Computed values

[r2SCAN] WMo9Ge6 [C2], neutral N interstitial, 32-atom cell: density of states within about 0.4 eV of the Fermi energy = 0.662 states/eV per atom
[HSE06] (100) ZnCu₂Au surface [I4/mmm, no. 139], d_slab = 5.6 Å: work function = 4.43 eV
[TASK] MgAgInSe3 [Cm], (010) surface, 4.2 Å film: theoretical energy band gap = 2.85 eV
[LDA] (112̄0) Zn₂AgBa surface [R3m, no. 160], d_slab = 11.2 Å: density of states within about 0.2 eV of the Fermi energy = 0.679 states/eV per atom
[HSE06] PbPt₅P [P4/mmm, no. 123]: atomic volume = 16.3 Å^3/atom
[PBEsol] In₃Rh₂Hf₃ [P6̄2m, no. 189]: density of states within about 0.4 eV of the Fermi energy = 0.482 states/eV per atom
[r2SCAN+D3(BJ)] Mo5S3Se7 [Cm]: theoretical direct band gap = 1.396 eV
[r2SCAN+rVV10] ZrCuNaS₃ [Cmcm, no. 63], Ag_Cu center, 1-in-6 replacement (remark: doubtful: it includes the strain energy of another functional's geometry): substitution energy E_sub = 1.03 eV
[r2SCAN] wolframite-type InVO4 [P2/c], P substituting for O (2-fold site), 12.5% P: total spin moment ms of the cell = 1 μB, largest on-site spin moment = 0.755 μB
[PBEsol] (010) TlRbCsSb surface [Imm2, no. 44], d_slab = 6.2 Å: electron affinity χ = 1.12 eV
[r2SCAN+D3(BJ)] 2H-MoSSe, 2D slab, 3-layer (remark: doubtful: the gap is so narrow that the bands may be inverted): hole effective mass (harmonic mean over directions) = 1.203 m₀
[HSE06] (101̄0) Nb₂ScB₆ surface [P6/mmm, no. 191], d_slab = 9.3 Å (remark: doubtful: it includes the strain energy of another functional's geometry): surface energy = 3.91 J m-2